{"formula": "In-site Sn with added H close to the a-HfO2/a-In2O3 interface", "case": "d_int = 6.6 Å (in a-In2O3, from interface #1)", "xc": "r²SCAN", "remark": "one site in one model; not checked against measurements", "E_B, positive when bound, relative to interstitial H 4.9 Å deep in amorphous In2O3, E_F = E_VBM of amorphous In2O3 [eV]": 0.03, "energy to release H to an interstitial site 4.9 Å into amorphous In2O3, Fermi level at mid-gap of amorphous In2O3 [eV]": 0.03, "H dissociation energy to interstitial H 4.9 Å into a-In2O3, E_F at the CBM of a-In2O3 [eV]": 0.04}